{"compound": "ScNiAlN", "space_group": "P4/nmm", "system": "(100) facet, thickness t = 5.0 Å", "method": "r2SCAN+rVV10", "E_vac − EF [eV]": 3.77}
{"compound": "Co₃Ni₂Ag", "space_group": "P-6m2", "system": "(11-20) facet, thickness t = 3.8 Å", "method": "DFT-PBEsol", "E_vac − EF [eV]": 4.48}
{"compound": "orthorhombic SrCuO₂", "system": "(100) facet, thickness t = 7.2 Å", "method": "DFT-r2SCAN", "remark": "doubtful", "E_vac − EF [eV]": 2.07}
{"compound": "Sc4Pt2AgZn", "space_group": "R-3m", "system": "(11-20) surface, 7.0 Å film", "method": "AM05", "E_vac − EF [eV]": 3.10}
{"compound": "AgSn", "space_group": "I4/m", "system": "(110) facet, thickness t = 7.5 Å", "method": "DFT-PBEsol", "E_vac − EF [eV]": 4.24}
{"compound": "BaSrMgPd", "space_group": "R3m", "system": "(11-20) facet, thickness t = 11.4 Å", "method": "DFT-PBEsol", "E_vac − EF [eV]": 2.78}
{"compound": "HfCu₂In", "system": "film, in (110) orientation,, thickness ≈ 9 Å, Ni substituted for the outermost Cu", "method": "DFT-PBEsol", "E_vac − EF [eV]": 4.20}
{"compound": "BaAg₂Zn₂", "space_group": "I4/mmm", "system": "(100) facet, thickness t = 7.1 Å", "method": "DFT-r2SCAN", "E_vac − EF [eV]": 3.19}
{"compound": "Fe₂Ni₃Cu", "space_group": "P4/mmm", "system": "(110) facet, thickness t = 10.5 Å", "method": "DFT-r2SCAN", "E_vac − EF [eV]": 4.60}
{"compound": "Ti₂VC₃", "space_group": "I4/mmm", "system": "(100) facet, thickness t = 9.0 Å", "method": "DFT-HSE06", "E_vac − EF [eV]": 3.98}
{"compound": "Ru₃Pt₂Ag", "space_group": "Cm", "system": "(010) facet, thickness t = 6.8 Å", "method": "DFT-PBEsol", "E_vac − EF [eV]": 4.75}
{"compound": "YCoGe₂", "space_group": "Cmcm", "system": "(001) facet, thickness t = 6.1 Å", "method": "DFT-PBEsol", "E_vac − EF [eV]": 4.24}